According to harmonic transition-state theory on optB88-vdW//rev-vdW-DF2, the reaction Mo(PhEt)* + O* → Mo(cyclo[C(CHCH3)CHCHCHCHCH])* + OH* on Mo(111) (PhEt: ethylbenzene) (remark: the same calculation in rev-vdW-DF2 missed its lab check on barriers) has a base-10 logarithm of the per-site forward rate constant in s⁻¹ at 200 °C and unit coverages of 2.6, a base-10 logarithm of the per-site forward rate constant in s⁻¹ at 300 °C and unit coverages of 4.2, a base-10 logarithm of the per-site forward rate constant in s⁻¹ at 400 °C and unit coverages of 5.4 and a log10(k_rev/s⁻¹) at 300 °C, per site at unit coverages of 7.4.
According to harmonic transition-state theory on r2SCAN+rVV10//rev-vdW-DF2, the reaction Ir(EtCp)(chd)* + O* → Ir(cyclo[CH2CHCHCHCHCH])(EtCp)* + OH* on Ir(111) (chd: 1,3-cyclohexadiene) (remark: the same calculation in rev-vdW-DF2 missed its lab check on barriers) has a base-10 logarithm of the per-site forward rate constant in s⁻¹ at 200 °C and unit coverages of -1.4, a base-10 logarithm of the per-site forward rate constant in s⁻¹ at 300 °C and unit coverages of 1.4, a base-10 logarithm of the per-site forward rate constant in s⁻¹ at 400 °C and unit coverages of 3.3 and a log10(k_rev/s⁻¹) at 300 °C, per site at unit coverages of -21.1.
According to harmonic transition-state theory on r2SCAN+rVV10//rev-vdW-DF2, the surface reaction PtF₃* → PtF₂* + F* on the Si-terminated PtSi(011) surface (axes b < a < c) (remark: the same calculation in rev-vdW-DF2 missed its lab check on barriers) has a log10 of the rate constant of the forward reaction in s⁻¹ at 200 °C of 12.5, a log10 of the rate constant of the forward reaction in s⁻¹ at 300 °C of 12.6, a log10 of the rate constant of the forward reaction in s⁻¹ at 400 °C of 12.6 and a log10(k_rev/s⁻¹) at 300 °C, per site at unit coverages of 2.0.
According to harmonic transition-state theory on rev-vdW-DF2, MoO₂Cl₂(a) + Si(a) → MoO₂Cl(a) + SiCl(a) on tetragonal MoSi₂(112) (Si-terminated) (remark: this method missed its lab check on barriers; the surface itself rearranges) has a base-10 logarithm of the per-site forward rate constant in s⁻¹ at 200 °C and unit coverages of 5.9, a base-10 logarithm of the per-site forward rate constant in s⁻¹ at 300 °C and unit coverages of 7.1, a base-10 logarithm of the per-site forward rate constant in s⁻¹ at 400 °C and unit coverages of 8.0 and a log10(k_rev/s⁻¹) at 300 °C, per site at unit coverages of 2.7.
According to harmonic transition-state theory on rev-vdW-DF2, the reaction Al(CH3)2* → Al(CH3)* + CH3* on Rh(211) (remark: this method missed its lab check on barriers) has a log10 of the rate constant of the forward reaction in s⁻¹ at 200 °C of 12.5, a log10 of the rate constant of the forward reaction in s⁻¹ at 300 °C of 12.6, a log10 of the rate constant of the forward reaction in s⁻¹ at 400 °C of 12.6 and a log10(k_rev/s⁻¹) at 300 °C, per site at unit coverages of 5.7.
According to harmonic transition-state theory on optB88-vdW//rev-vdW-DF2, the reaction HBr* → Br* + H* on Si-terminated TiSi(210) (axes b < c < a) (remark: the same calculation in rev-vdW-DF2 missed its lab check on barriers; the saddle is mainly another motion than the bond's breaking) has a log10 of the rate constant of the forward reaction in s⁻¹ at 200 °C of 12.7, a log10 of the rate constant of the forward reaction in s⁻¹ at 300 °C of 12.8, a log10 of the rate constant of the forward reaction in s⁻¹ at 400 °C of 12.8, a log10(k_rev/s⁻¹) at 300 °C, per site at unit coverages of 1.9 and a log10 of the reaction probability per incident gas molecule at 300 °C of 0.0.
At the harmonic transition-state theory on RPBE//rev-vdW-DF2 level, the reaction CO2* → CO* + O* on Si-terminated TaSi2(10-12) (remark: the surface itself rearranges; the reactant is unbound in this method, so this means little) shows a log10 of the rate constant of the forward reaction in s⁻¹ at 200 °C of 11.7, a log10 of the rate constant of the forward reaction in s⁻¹ at 300 °C of 12.2 and a log10 of the rate constant of the forward reaction in s⁻¹ at 400 °C of 12.5.
At the harmonic transition-state theory on optB88-vdW//rev-vdW-DF2 level, the reaction WCl5* → WCl4* + Cl* on W(110) (remark: the same calculation in rev-vdW-DF2 missed its lab check on barriers; it probably has a faster way to split) shows a log10 of the rate constant of the forward reaction in s⁻¹ at 200 °C of 11.6, a log10 of the rate constant of the forward reaction in s⁻¹ at 300 °C of 11.8, a log10 of the rate constant of the forward reaction in s⁻¹ at 400 °C of 12.0, a log10(k_rev/s⁻¹) at 300 °C, per site at unit coverages of 4.7 and a log10 of the reaction probability per incident gas molecule at 300 °C of 0.0.
At the harmonic transition-state theory on optB88-vdW//rev-vdW-DF2 level, the reaction Ru(Me-amd)(CO)2* → Ru(Me-amd)(CO)* + CO* on Ru(10-15) (Me-amd: N,N'-dimethylacetamidinate) (remark: the same calculation in rev-vdW-DF2 missed its lab check on barriers) shows a log10 of the rate constant of the forward reaction in s⁻¹ at 200 °C of 12.4, a log10 of the rate constant of the forward reaction in s⁻¹ at 300 °C of 12.5, a log10 of the rate constant of the forward reaction in s⁻¹ at 400 °C of 12.6 and a log10(k_rev/s⁻¹) at 300 °C, per site at unit coverages of 11.9.
At the harmonic transition-state theory on optB88-vdW//rev-vdW-DF2 level, the reaction Ni(CH3N(CH3)CH2C(CH3)O)(dmap)* → Ni(dmap)* + CH3N(CH3)CH2C(CH3)O* on Ni/Si-terminated NiSi(111) (dmap: 1-dimethylamino-2-propoxide) (remark: the same calculation in rev-vdW-DF2 missed its lab check on barriers; the saddle has no imaginary mode on a rigid slab; the surface itself rearranges; further bonds break past the saddle) shows a log10 of the rate constant of the forward reaction in s⁻¹ at 200 °C of 9.8, a log10 of the rate constant of the forward reaction in s⁻¹ at 300 °C of 10.5, a log10 of the rate constant of the forward reaction in s⁻¹ at 400 °C of 11.0 and a log10(k_rev/s⁻¹) at 300 °C, per site at unit coverages of -4.6.
At the harmonic transition-state theory on r2SCAN+rVV10//rev-vdW-DF2 level, CCN* → CN* + C* on Al-terminated RuAl(100) (remark: the same calculation in rev-vdW-DF2 missed its lab check on barriers) shows a log10 of the rate constant of the forward reaction in s⁻¹ at 200 °C of -7.5, a log10 of the rate constant of the forward reaction in s⁻¹ at 300 °C of -3.9, a log10 of the rate constant of the forward reaction in s⁻¹ at 400 °C of -1.3 and a log10(k_rev/s⁻¹) at 300 °C, per site at unit coverages of 3.3.
At the harmonic transition-state theory on RPBE//rev-vdW-DF2 level, CH₂NH* → CHNH* + H* on Co(0001) shows a log10 of the rate constant of the forward reaction in s⁻¹ at 200 °C of 10.9, a log10 of the rate constant of the forward reaction in s⁻¹ at 300 °C of 11.3, a log10 of the rate constant of the forward reaction in s⁻¹ at 400 °C of 11.6, a log10(k_rev/s⁻¹) at 300 °C, per site at unit coverages of 8.6 and a log10 of the reaction probability per incident gas molecule at 300 °C of -1.6.
According to harmonic transition-state theory on RPBE//rev-vdW-DF2, the reaction of adsorbed IrF₆ with adsorbed SiI₃ to give adsorbed IrF₅ and SiFI₃ on silicon-terminated IrSi(011) (lattice constants b < a < c) (remark: only an estimate, as no saddle converged) has a base-10 logarithm of the per-site forward rate constant in s⁻¹ at 200 °C and unit coverages of -19.8, a base-10 logarithm of the per-site forward rate constant in s⁻¹ at 300 °C and unit coverages of -13.9, a base-10 logarithm of the per-site forward rate constant in s⁻¹ at 400 °C and unit coverages of -9.8 and a log10(k_rev/s⁻¹) at 300 °C, per site at unit coverages of -19.6.
At the harmonic transition-state theory on r2SCAN+rVV10//rev-vdW-DF2 level, the dissociation of adsorbed CH₃C(CH₂)₂NH₂ into adsorbed CH₃C(CH)(CH₂)NH₂ and H on Mo/N-terminated β-Mo₂N(001) (remark: the same calculation in rev-vdW-DF2 missed its lab check on barriers) shows a log10 of the rate constant of the forward reaction in s⁻¹ at 200 °C of 6.8, a log10 of the rate constant of the forward reaction in s⁻¹ at 300 °C of 7.9, a log10 of the rate constant of the forward reaction in s⁻¹ at 400 °C of 8.6 and a log10(k_rev/s⁻¹) at 300 °C, per site at unit coverages of 7.0.
At the harmonic transition-state theory on r2SCAN+rVV10//rev-vdW-DF2 level, CH₃CH₂CHC(ads) → CH₃CHCHC(ads) + H(ads) on Si-terminated Mo₃Si(110) (remark: the same calculation in rev-vdW-DF2 missed its lab check on barriers) shows a log10 of the rate constant of the forward reaction in s⁻¹ at 200 °C of 2.6, a log10 of the rate constant of the forward reaction in s⁻¹ at 300 °C of 4.3, a log10 of the rate constant of the forward reaction in s⁻¹ at 400 °C of 5.6 and a log10(k_rev/s⁻¹) at 300 °C, per site at unit coverages of 5.6.
At the harmonic transition-state theory on RPBE//rev-vdW-DF2 level, the reaction SiCl3N(CH3)2* → SiCl2N(CH3)2* + Cl* on Si-terminated MnP-type RhSi(011) (axes b < a < c) (remark: the reactant is unbound in this method, so this means little) shows a log10 of the rate constant of the forward reaction in s⁻¹ at 200 °C of 5.7, a log10 of the rate constant of the forward reaction in s⁻¹ at 300 °C of 6.8 and a log10 of the rate constant of the forward reaction in s⁻¹ at 400 °C of 7.7.
At the harmonic transition-state theory on r2SCAN+rVV10//rev-vdW-DF2 level, the reaction NHN* → N2* + H* on N/Ti-terminated TiN(100) (remark: the same calculation in rev-vdW-DF2 missed its lab check on barriers; the saddle is mainly another motion than the bond's breaking) shows a log10 of the rate constant of the forward reaction in s⁻¹ at 200 °C of 7.0, a log10 of the rate constant of the forward reaction in s⁻¹ at 300 °C of 8.1, a log10 of the rate constant of the forward reaction in s⁻¹ at 400 °C of 9.0 and a log10(k_rev/s⁻¹) at 300 °C, per site at unit coverages of 1.3.
According to harmonic transition-state theory on rev-vdW-DF2, the reaction Ir(C2H4)F5* → IrF5* + C2H4* on Al/Ir-terminated IrAl(110) (remark: this method missed its lab check on barriers; only an estimate, as no saddle converged) has a log10 of the rate constant of the forward reaction in s⁻¹ at 200 °C of 10.6, a log10 of the rate constant of the forward reaction in s⁻¹ at 300 °C of 11.3, a log10 of the rate constant of the forward reaction in s⁻¹ at 400 °C of 11.8 and a log10(k_rev/s⁻¹) at 300 °C, per site at unit coverages of 1.0.
According to harmonic transition-state theory on RPBE//rev-vdW-DF2, the reaction Ru(acac)* → Ru(CH3C(O)CC(CH3)O)* + H* on Ru/Si-terminated CsCl-type RuSi(110) (acac: acetylacetonate) (remark: the barrier may be too low, as DFT didn't follow the whole path) has a log10 of the rate constant of the forward reaction in s⁻¹ at 200 °C of -3.6, a log10 of the rate constant of the forward reaction in s⁻¹ at 300 °C of -0.9, a log10 of the rate constant of the forward reaction in s⁻¹ at 400 °C of 1.1 and a log10(k_rev/s⁻¹) at 300 °C, per site at unit coverages of 5.9.
At the harmonic transition-state theory on rev-vdW-DF2 level, the reaction Rh(C₂H₅)(PF₃)₂* + H* → Rh(PF₃)₂* + C₂H₆* on the Al/Rh-terminated RhAl(110) surface (remark: this method missed its lab check on barriers) shows a base-10 logarithm of the per-site forward rate constant in s⁻¹ at 200 °C and unit coverages of 8.5, a base-10 logarithm of the per-site forward rate constant in s⁻¹ at 300 °C and unit coverages of 9.3, a base-10 logarithm of the per-site forward rate constant in s⁻¹ at 400 °C and unit coverages of 9.8 and a log10(k_rev/s⁻¹) at 300 °C, per site at unit coverages of 2.4.
At the harmonic transition-state theory on optB88-vdW//rev-vdW-DF2 level, the reaction Al(C2H5)2(dmap)* → Al(C2H5)2* + dmap* on Al/Ni-terminated NiAl(110) (dmap: 1-dimethylamino-2-propoxide) (remark: the same calculation in rev-vdW-DF2 missed its lab check on barriers) shows a log10 of the rate constant of the forward reaction in s⁻¹ at 200 °C of 4.5, a log10 of the rate constant of the forward reaction in s⁻¹ at 300 °C of 6.0, a log10 of the rate constant of the forward reaction in s⁻¹ at 400 °C of 7.1, a log10(k_rev/s⁻¹) at 300 °C, per site at unit coverages of 8.9 and a log10 of the reaction probability per incident gas molecule at 300 °C of 0.0.
According to harmonic transition-state theory on rev-vdW-DF2, Ta(NH)F₄* + HF* formation from Ta(HF)(NH)F₄* on the (10-11) plane of ε-TaN with a terminating N layer (remark: this method missed its lab check on barriers; a bond is so stretched that an adsorbate may be little more than its pieces; freeing the products takes more than this barrier; no saddle was found on the path; a reactant or product has no intact minimum) has a log10 of the rate constant of the forward reaction in s⁻¹ at 200 °C of 13.0, a log10 of the rate constant of the forward reaction in s⁻¹ at 300 °C of 13.1 and a log10 of the rate constant of the forward reaction in s⁻¹ at 400 °C of 13.1.
At the harmonic transition-state theory on rev-vdW-DF2 level, the fragmentation of adsorbed W(CH₂)(CH₃)₅ into W(CH₃)₅ and CH₂ adspecies on Si-terminated t-WSi₂(112) (remark: this method missed its lab check on barriers; the surface itself rearranges; the barrier may be far too high, as the path may not begin at the reactant's lowest pose; no saddle, as the path falls straight to the products) shows a log10 of the rate constant of the forward reaction in s⁻¹ at 200 °C of 7.5, a log10 of the rate constant of the forward reaction in s⁻¹ at 300 °C of 8.1, a log10 of the rate constant of the forward reaction in s⁻¹ at 400 °C of 8.4 and a log10(k_rev/s⁻¹) at 300 °C, per site at unit coverages of 5.1.
According to harmonic transition-state theory on RPBE//rev-vdW-DF2, the reaction TiBr3* → TiBr2* + Br* on Al-terminated Al3Ti(110) (remark: the program warned about an electronic state; no saddle was found on the path) has a log10 of the rate constant of the forward reaction in s⁻¹ at 200 °C of 11.2, a log10 of the rate constant of the forward reaction in s⁻¹ at 300 °C of 11.6 and a log10 of the rate constant of the forward reaction in s⁻¹ at 400 °C of 12.0.
According to harmonic transition-state theory on optB88-vdW//rev-vdW-DF2, the CH₃C(O)N + O → CH₂C(O)N + OH reaction with all species adsorbed on Cu(111) (remark: the same calculation in rev-vdW-DF2 missed its lab check on barriers) has a base-10 logarithm of the per-site forward rate constant in s⁻¹ at 200 °C and unit coverages of 1.3, a base-10 logarithm of the per-site forward rate constant in s⁻¹ at 300 °C and unit coverages of 3.1, a base-10 logarithm of the per-site forward rate constant in s⁻¹ at 400 °C and unit coverages of 4.5 and a log10(k_rev/s⁻¹) at 300 °C, per site at unit coverages of 10.4.
According to harmonic transition-state theory on rev-vdW-DF2, CH₃C(CH₃)N(ads) → CH₃C(CH₂)N(ads) + H(ads) on Si-terminated CoSi₂(111) (remark: this method missed its lab check on barriers) has a log10 of the rate constant of the forward reaction in s⁻¹ at 200 °C of -1.8, a log10 of the rate constant of the forward reaction in s⁻¹ at 300 °C of 0.6, a log10 of the rate constant of the forward reaction in s⁻¹ at 400 °C of 2.3 and a log10(k_rev/s⁻¹) at 300 °C, per site at unit coverages of 1.0.
At the harmonic transition-state theory on optB88-vdW//rev-vdW-DF2 level, the Cl ligand transfer (C5H5)TiCl3(a) + AlI₂(a) → (C5H5)TiCl2(a) + AlClI₂(a) on the γ-TiAl(110) facet terminated by aluminum (remark: the same calculation in rev-vdW-DF2 missed its lab check on barriers; the saddle is only one stage's, and another may be higher; DFT didn't follow the whole path; further bonds break past the saddle) shows a base-10 logarithm of the per-site forward rate constant in s⁻¹ at 200 °C and unit coverages of 10.2, a base-10 logarithm of the per-site forward rate constant in s⁻¹ at 300 °C and unit coverages of 10.6, a base-10 logarithm of the per-site forward rate constant in s⁻¹ at 400 °C and unit coverages of 10.8 and a log10(k_rev/s⁻¹) at 300 °C, per site at unit coverages of 4.5.
According to harmonic transition-state theory on optB88-vdW//rev-vdW-DF2, the surface dissociation step CHOH* + * → COH* + H* on Al/Co-terminated CoAl(110) (remark: the same calculation in rev-vdW-DF2 missed its lab check on barriers; no saddle, as the path falls straight to the products) has a log10 of the rate constant of the forward reaction in s⁻¹ at 200 °C of 13.0, a log10 of the rate constant of the forward reaction in s⁻¹ at 300 °C of 13.1, a log10 of the rate constant of the forward reaction in s⁻¹ at 400 °C of 13.1 and a log10(k_rev/s⁻¹) at 300 °C, per site at unit coverages of 4.1.
According to harmonic transition-state theory on r2SCAN+rVV10//rev-vdW-DF2, CH₂C(OH)CHCO* → CH₂C(O)CHCO* + H* on Ni(111) (remark: the same calculation in rev-vdW-DF2 missed its lab check on barriers) has a log10 of the rate constant of the forward reaction in s⁻¹ at 200 °C of 7.7, a log10 of the rate constant of the forward reaction in s⁻¹ at 300 °C of 8.6, a log10 of the rate constant of the forward reaction in s⁻¹ at 400 °C of 9.2, a log10(k_rev/s⁻¹) at 300 °C, per site at unit coverages of 2.8 and a log10 of the reaction probability per incident gas molecule at 300 °C of 0.0.
At the harmonic transition-state theory on rev-vdW-DF2 level, the reaction ScI* → Sc* + I* on Al/Sc-terminated Al3Sc(111) precovered with 13.8 Al per nm² (cell cross-section 1.16 nm^2) (remark: this method missed its lab check on clean surfaces' barriers; the saddle has no imaginary mode on a rigid slab) shows a log10 of the rate constant of the forward reaction in s⁻¹ at 200 °C of 0.8, a log10 of the rate constant of the forward reaction in s⁻¹ at 300 °C of 2.9, a log10 of the rate constant of the forward reaction in s⁻¹ at 400 °C of 4.3 and a log10(k_rev/s⁻¹) at 300 °C, per site at unit coverages of 12.1.